At the mBEEF level, Zn2Si2As3P (space group C2) shows a mixing enthalpy with respect to I-42d ZnSiP2 and I-42d ZnSiAs2 of 4.316 meV per atom.
According to HSE06, ZnSiAsP (space group I212121) has a mixing enthalpy with respect to I-42d ZnSiP2 and I-42d ZnSiAs2 of 8.557 meV per atom.